{"compound": "Al4In3N7", "space_group": "Imm2", "system": "C_N center (next to 3 Al and 1 In), 1/14 substitution", "method": "r2SCAN+D3(BJ)", "total spin magnetic moment of the cell [Bohr magnetons]": 1, "largest atomic spin magnetic moment [Bohr magnetons]": 0.421}
{"compound": "Fe4ZrHf2Ge4", "space_group": "C2/m", "system": "Hf_Ge^{0} center (6-fold site), 33 atoms per supercell", "method": "r2SCAN", "total spin magnetic moment of the cell [Bohr magnetons]": 22.94, "largest atomic spin magnetic moment [Bohr magnetons]": 2.607}
{"compound": "TiBaF5", "space_group": "C2/c", "system": "V_F^{0} center (site 2 of 3), 42 atoms per supercell", "method": "r2SCAN+D3(BJ)", "total spin magnetic moment of the cell [Bohr magnetons]": 7, "largest atomic spin magnetic moment [Bohr magnetons]": 1.215}
{"compound": "In4P3As", "space_group": "Pm", "system": "Fe_In center (site 1 of 8), 1/16 substitution", "method": "MVS", "total spin magnetic moment of the cell [Bohr magnetons]": 5, "largest atomic spin magnetic moment [Bohr magnetons]": 3.733}
{"compound": "In2AcRbBr6", "space_group": "R3", "system": "Zn_In center (site 1 of 2), 1/6 substitution", "method": "r2SCAN", "total spin magnetic moment of the cell [Bohr magnetons]": 1, "largest atomic spin magnetic moment [Bohr magnetons]": 0.359}
{"compound": "CuPd14Mn", "space_group": "P4/mmm", "system": "Zn_Pd center (site 4 of 5), 1/28 substitution", "method": "r2SCAN", "remark": "doubtful", "total spin magnetic moment of the cell [Bohr magnetons]": 14.32}
{"compound": "Ga2Na2GeSe6", "space_group": "Fdd2", "system": "In_Ge center, 1/4 substitution", "method": "HLE16", "remark": "doubtful", "total spin magnetic moment of the cell [Bohr magnetons]": 1.001}
{"compound": "SiO2", "space_group": "Ibam", "system": "Ag_Si center (site 1 of 2), 1/18 substitution", "method": "r2SCAN", "total spin magnetic moment of the cell [Bohr magnetons]": 1, "largest atomic spin magnetic moment [Bohr magnetons]": 0.170}